First-principles data

Q: What does RPBE//r2SCAN+rVV10 give for the etch step (*O)3Si(OCH3) + HF(g) + NH3(g) → (*O)3SiF + CH3OH(g) + NH3(g) (HF replacing OCH3, with NH3 as the proton's relay) on α-cristobalite SiO$_2$(101) with 4.9 × 10¹⁴ OCH$_3$ cm⁻² (A$_{cell}$ = 1.63 nm²) (remark: not checked against measurements)?
A: The coadsorption energy E$_{coads}$ of both reactant molecules (negative = bound) is -0.40 eV, the overall reaction energy (isolated reactants to isolated products) is -0.55 eV, the energy of reaction from infinitely separated reactants to surface-bound products prior to desorption is -0.70 eV and the E$_{des}$ (both gaseous products together) is 0.15 eV.

Task: estimate the HSE result for a nickel interstitial (Ni$_{\mathrm{i}}$) in corundum (alumina) (net magnetization 2 μB (q = +2), 1 μB (q = +1)) (remark: such values missed their lab check).
Answer: spectral width of the emission at T = 0 K (e⁻ capture, initial q = +2) 0.79 eV and emission FWHM at 0 K for hole capture in charge state +1 0.81 eV

Q: What does RPBE on rescaled r2SCAN geometries give for an extra N atom in amorphous TaC (in one cell, at the highest saddle of the easiest endless path, with nearby atoms C 1.46, Ta 1.93, Ta 1.96, Ta 2.46 Å away, without zero-point energy) (remark: not checked against measurements; a site's energy may be too low, if the glass itself settled; a most stable site has a host atom moved to another place, and a lower one may have been missed; for H in metallic glasses such barriers are mostly above the measured ones; a learned potential made the glass)?
A: The activation energy for diffusion is 3.69 eV.

Task: estimate the HSE06 on r2SCAN geometries result for a Zn atom (bonded to 4 O; 3.80 Å from the defect) at an O vacancy with one H 3.2 Å away (charge -1; as H on metal; the missing O was bonded to 2 In, 1 Ga and 1 Zn; the metals nearest to the vacant site are Ga at 1.5 Å, In at 1.9 Å, In at 2.1 Å, Ga at 3.7 Å and In at 3.8 Å) in amorphous In-Ga-Zn-O (In:Ga:Zn = 4:1:1) (remark: such values missed their lab check; a learned potential made the glass; it may ionize in a larger cell; metals trap two of the electrons, and in HSE06 such forms are almost never as stable as charge +1; includes a lasting rearrangement of the glass).
Answer: ⁶⁷Zn NQCC (C_Q) 18.7 MHz

Task: estimate the HSE result for iridium at the zirconium position (Ir$_{\mathrm{Zr}}$) in baddeleyite (zirconia) (net magnetization 4 μB (q = +3), 3 μB (q = +2)) (remark: the spin is unsure; the host also self-traps holes; such energies were too low in their lab check).
Answer: vertical optical ionization energy, hole to the valence band, initial charge state +3 1.48 eV

Q: What does r2SCAN on r2SCAN+rVV10 geometries give for an N atom (in a molecule with no bond to the surface; bonded to N and C) of intact adsorbed benzotriazole on Ru(0001), with a full layer of H in fcc hollows (coverage 0.99 per nm²)?
A: The ground-state q$_{Bader}$(N) is -0.57 e.

Task: estimate the rev-vdW-DF2 result for interstitially dissolved P in the subsurface region of CoSi$_2$(110) terminated by Co and Si (1.2 × 10¹⁴ P atoms/cm², most stable position in the 2.15–4.3 Å depth range).
Answer: largest shift in a host atom's position 0.66 angstrom and elastic strain energy stored in the host lattice 1.43 eV

Task: estimate the HSE result for the magnesium-zinc pair (Mg$_{\mathrm{Al}}$–Zn$_{\mathrm{Al}}$) in aluminum nitride (charge 0, spin 1, about Cs symmetry, nucleus: Al with 4 N at 1.88 to 1.93 Å, 4.94 Å from the atom with the most spin) (remark: the isotropic part lacks core polarization).
Answer: a$_{iso}$(²⁷Al) -10.1 MHz and ²⁷Al anisotropic hyperfine constant b (A∥ = a + 2b) 0.66 MHz

Task: estimate the B3LYP-D4/C-PCM result for cleavage of the Si-N bond of Si(NHSiH$_3$)$_2$(OH)-NHSiH$_3$, a cluster model of Si3N4, by ethanoic acid in aqueous solution (plus 3 explicit H2O, etchant conc. 1 M, proceeding associatively) (remark: this method missed its lab check; ωB97M-V's Si-N barriers are far below those from measured etch rates).
Answer: G(top) − G(bottom) at 25 °C for the two points that set the ωB97M-V barrier 54.4 kJ mol⁻¹

Q: What does PBEsol on r2SCAN geometries give for scandium diffusion via vacancies in zirconium diboride (No. 191) (Zr sublattice, paired with V_Zr, rich limits at the elemental references or the onset of spontaneous vacancy formation, other compounds not considered) (remark: the same calculation in r2SCAN missed its lab check; may not be converged with the cell's size; diffusion in real samples may be far faster)?
A: The activation energy for diffusion including vacancy formation in the zirconium-rich limit is 11.91 eV and the activation energy for diffusion including vacancy formation in the boron-rich limit is 8.67 eV.

Q: What does HSE06 at r2SCAN's lattice give for aluminum at the indium position (Al$_{\mathrm{In}}$) in bixbyite indium oxide (No. 206) (charge 0, S6 symmetry, local vibrational mode: the only one, in a phonon gap) (remark: its lab check passed, but had no case like this)?
A: The harmonic vibrational wavenumber is 275 cm-1.

Task: estimate the r2SCAN ΔSCF on r2SCAN+rVV10 geometries result for a C atom (in C6H15O3Ti; bonded to 3 H and C; one of 4 alike) of the adsorbed product of the step O-Ti(OiPr)3* + H2O → O-Ti(OH)(OiPr)2* + iPrOH (earlier: Ti(OiPr)4 binds at O-H and loses OiPr as iPrOH) on amorphous InGaZnO$_4$ surface with OH at an areal density of 6.9 nm⁻² (surface coverage 0.86 nm⁻²) (remark: its lab check passed, but had no case like this; one small patch, and a learned potential made the glass; the surface is metastable, as it has a lower form; the product may have lower forms).
Answer: C 1s core ionization energy (relative to the vacuum level of the surface with no adsorbate, calibrated using one experimental peak) 289.80 eV

Task: estimate the GGA-PBEsol result for the Ruddlesden-Popper phase Sr$_5$Hf$_4$O$_{13}$ (stress-free, space group Cmc21) (remark: not checked against measurements).
Answer: lowest Γ-point optical phonon frequency (44-atom cell, no LO-TO splitting) 49 cm-1 and ω$_{max}$(Γ) (optical modes, 44-atom cell, no LO-TO splitting) 805 cm-1

Task: estimate the ωB97M-V//ωB97X-D3(BJ) result for the gas-phase dissociation of the AlH(NiPr$_2$)⁺ cation to AlH plus a rearranged NiPr$_2$⁺ (remark: not checked against measurements).
Answer: reaction energy for dissociation at 0 K 1.15 eV

Q: What does HSE06 on r2SCAN geometries give for a Ga atom (bonded to 4 O; 2.86 Å from the defect) at interstitial H (charge +1; as a hydroxyl; nearest metals Ga at 2.4 Å, Zn at 2.5 Å, Zn at 2.5 Å, Ga at 2.6 Å and Ga at 2.8 Å) in amorphous Ga-Zn oxide (Ga:Zn = 5:1) (remark: such values missed their lab check; a learned potential made the glass)?
A: The NQCC C_Q for Ga-71 is 12.5 MHz.

Q: What does CCSD(T) with measured sublimation enthalpies give for the reaction MoBr4(g) + 3/2 H2(g) → Mo(s) + 1/2 Br2(g) + 3 HBr(g)?
A: The enthalpy of reaction at 298 K is 0.40 eV.

Task: estimate the HSE06+rVV10 on r2SCAN+rVV10 geometries result for one In atom on free-standing pristine graphene, at 6% biaxial tension (remark: the same calculation in r2SCAN+rVV10 missed its lab check).
Answer: E$_{bind}$ at the most favourable binding site, free-atom reference, positive when bound 1.46 eV and ΔE$_{TS}$ for atom permeation, referenced to the gas-phase atom 7.52 eV

Task: estimate the ωB97M-V/SMD//B3LYP-D4 result for the aqueous cleavage of the Si-O bond of Si(OSi(OH)3)(OH)2-OSi(OH)3 (a cluster model of SiO2) by water (helped by H3PO4) (plus 3 explicit H2O, etchant conc. 1 M, proceeding associatively) (remark: this method missed its lab check; in ωB97M-V/SMD it lies below a neighboring minimum, so is no barrier from that side).
Answer: Gibbs free energy change at 25 °C from the separated reactants to transition state 1 (Si-O bond-forming step) 52.5 kJ mol⁻¹

Task: estimate the RPBE on r2SCAN geometries result for solute Ti atoms in zirconium carbide (No. 225) (chemical-potential range limited by precipitation of the pure elements or by vacancies forming spontaneously, without other compounds as competing phases) (remark: not checked against measurements).
Answer: activation energy for interstitial diffusion at equilibrium under Zr-rich conditions, referenced to the most stable site 8.10 eV and activation energy for interstitial diffusion at equilibrium under C-rich conditions, referenced to the most stable site 8.98 eV

Q: What does LAK on r2SCAN geometries give for an O atom (bonded to 4 In; 3.84 Å from the defect) at an O vacancy holding one H (charge -1; as H on metal; the missing O was bonded to 2 In and 1 Ga; nearest metals In at 1.6 Å, In at 2.1 Å, Ga at 2.4 Å, Zn at 3.6 Å and In at 3.9 Å) in amorphous In-Ga-Zn-O (In:Ga:Zn = 10:1:1) (remark: such values missed their lab check; a learned potential made the glass; it may ionize in a larger cell; metals trap two of the electrons, and in HSE06 such forms are almost never as stable as charge +1)?
A: The ¹⁷O C_Q is 1.84 MHz.

Task: estimate the RPBE result for an ordered alloy with Ir on 1 of 16 W sites in W (Im-3m) (neutral W15Ir cell of symmetry Pm-3m).
Answer: average lattice constant a (per host unit cell) 3.191 angstrom

Q: What does r2SCAN-D4/SMD//B3LYP-D4 with no outer waters give for the aqueous conversion of [Cu(C8H4O4)(H2O)2]⁻ (T-shaped, singlet, ligand bound by 1 carboxyl O) to [Cu(C8H4O4)(H2O)3]⁻ (tetrahedral, singlet, ligand bound by 1 carboxyl O) (balanced by liquid water; ligand, in any protonation state: phthalate) (remark: not checked against measurements)?
A: The standard Gibbs energy change at 25 °C is 5.3 kJ mol⁻¹.

Q: What does PBEsol on HSE06 geometries give for interstitial H (charge +1; 0.2 Å into the amorphous SiO2 from the SiO2/HfO2 interface nearest the channel's lower face; nearest its centre are H at 0.0 Å, O at 1.0 Å and O at 1.8 Å) in a stack of HfO$_2$/SiO$_2$/(110) Si heterostructure (remark: atoms' shifts narrowly missed their lab check; one small model of the interface)?
A: The O 1s ΔBE due to the defect (initial state, single atom, r = 1.0 Å from the defect centre) is 1.22 eV, the O 1s ΔBE due to the defect (initial state, single atom, r = 1.8 Å from the defect centre) is 0.62 eV, the Si 2p ΔBE due to the defect (initial state, single atom, r = 2.2 Å from the defect centre) is 0.52 eV, the O 1s ΔBE due to the defect (initial state, single atom, r = 2.5 Å from the defect centre) is 0.28 eV, the O 1s ΔBE due to the defect (initial state, single atom, r = 2.6 Å from the defect centre) is 0.19 eV and the Hf 4f ΔBE due to the defect (initial state, single atom, r = 2.7 Å from the defect centre) is 0.05 eV.

Q: What does r2SCAN+rVV10 give for an N vacancy with added H near the interface of h-BN on monolayer WSe2 (1.9 Å into the h-BN from interface 1) (remark: one site in one model; includes a wider rearrangement of the stack; its depth differs with its charge; not checked against measurements)?
A: The binding energy (positive if bound) relative to interstitial H 3.3 Å into the h-BN (Fermi level at the VBM of monolayer WSe2) is 0.75 eV, the binding energy (positive if bound) relative to interstitial H 3.3 Å into the h-BN (Fermi level at mid-gap of monolayer WSe2) is 2.16 eV and the binding energy (positive if bound) relative to interstitial H 3.3 Å into the h-BN (Fermi level at the CBM of monolayer WSe2) is 3.12 eV.

Task: estimate the HSE result for the silicon-vacancy pair (Si$_{\mathrm{C}}$–Va$_{\mathrm{C}}$) in carbon (No. 227) (charge +1, spin 1/2, about C2h symmetry, nucleus: C with 4 C at 1.54 to 1.56 Å, 2.49 Å from the atom with the most spin, mean of 2 alike).
Answer: A$_{iso}$(¹³C) 6.90 MHz, dipolar part of the ¹³C hyperfine interaction, (A∥ − A$_{iso}$)/2 2.23 MHz, Voronoi spin population of the atom 0.015 electrons, PAW-sphere s spin population of the atom 0.001 electrons and l = 1 component of the spin population in the atom's PAW sphere 0.011 electrons

Q: What does PBE0-D3(BJ)/SMD//B3LYP-D4 give for the aqueous cleavage of the Sc-N bond of ScCl2(H2O)-NHSc(OH)2(H2O) (a cluster model of ScN) by HCl (3 further explicit waters, etchant at 1 mol/L, its parts already together, a path on which the metal first binds the new group) (remark: this method missed its lab check; the metal has fewer neighbors than in many solids, so may react far more easily than its film; the metal may hold too few waters; ωB97M-V's barriers on metals are below measured ones; forms with a further bridge, which can be much lower, were left out)?
A: The ΔG‡ at 25 °C (maximum rise in G from the reactants or any prior minimum) is 60.9 kJ mol⁻¹ and the log10 of the Eyring rate constant per bond (s⁻¹) at 25 °C and 1 M preassociated etchant is 2.1.

Q: What does GGA-PBEsol give for Y/V co-substituted ZrO$_2$ (monoclinic, P21/c) with cation fractions of 6.25% and 6.25%, respectively (zero pressure, one Zr$_{28}$Y$_2$V$_2$O$_{64}$ SQS) (remark: not checked against measurements)?
A: The mean high-frequency relative permittivity is 5.48.

Q: What does r²SCAN give for an O atom (bonded to 2 Ga and 1 Zn; 2.82 Å from the defect) at an O vacancy holding one H (charge +1; as H on metal; the missing O was bonded to 2 Ga and 1 Zn; nearest metals Zn at 1.9 Å, Ga at 2.0 Å, Ga at 2.5 Å, Ga at 3.1 Å and Ga at 3.2 Å) in amorphous Ga-Zn oxide (Ga:Zn = 2:1) (remark: not checked against measurements; a learned potential made the glass; without the cell's charged background, about 0.2 eV higher per unit of positive charge; with the core hole its sign may differ)?
A: The initial-state O 1s core-level binding energy shift relative to the O average in the defect-free film is 0.27 eV and the initial-state ΔBE(O 1s) vs. the same atom without the defect is 0.17 eV.

Q: What does PBEsol ΔSCF on r2SCAN+rVV10 geometries give for a surface Rh atom (bonded to 9 Rh, and to I of the adsorbate; 0.1 Å above the adsorbate-free surface's top heavy atom; one of 3 alike) beside intact adsorbed HI on bare Rh(111) (coverage 1.01 per nm²) (remark: its lab check passed, but had no case like this; at best metastable, as a reacted form is lower)?
A: The Rh 3d5/2 core-level binding energy (CLBE, Fermi-level reference, aligned to one measured peak) is 306.87 eV and the ΔBE(Rh 3d5/2) vs. the substrate peak is -0.35 eV.

Q: What does HSE give for N_O defect near the interface between amorphous HfO$_2$ and the amorphous SiO$_2$ beneath it (distance to interface 1 = 1.3 Å, in a-HfO$_2$, Hf coordination number 3) (remark: one site in one model; this method missed its lab check)?
A: The one third of the trace of the 14N hyperfine tensor A, atom with the most spin, charge state 0 is 20.2 MHz.

Task: estimate the PBEsol ΔSCF on r2SCAN+rVV10 geometries result for a C atom (in C4F5; bonded to 2 F and C; one of 2 alike) of reacted hexafluorobutadiene (split into C4F5 (on Hf and O) and F (on Hf)) on HfO$_2$(001) (monoclinic, fluorinated, bridging F: 7.6 nm⁻²) (surface coverage 0.95 nm⁻²) (remark: its lab check passed, but had no case like this; one of several forms of this termination; the surface is metastable, as it has a lower form; other products may be lower).
Answer: C 1s core ionization energy (relative to the vacuum level of the surface with no adsorbate, calibrated using one experimental peak) 295.03 eV

Q: What does HSE06 on r2SCAN geometries give for an O atom (bonded to 1 Ga and 2 Zn; to 1 Ga and 3 Zn without the defect; 3.18 Å from the defect) at interstitial H (charge -1; as a hydroxyl; nearest metals Ga at 2.4 Å, Zn at 2.4 Å, In at 2.7 Å, Ga at 3.0 Å and Ga at 3.0 Å) in amorphous In-Ga-Zn-O (In:Ga:Zn = 1:3:2) (remark: such values missed their lab check; a learned potential made the glass; metals trap two of the electrons, and in HSE06 such forms are almost never as stable as charge +1)?
A: The ¹⁷O C_Q is 3.82 MHz.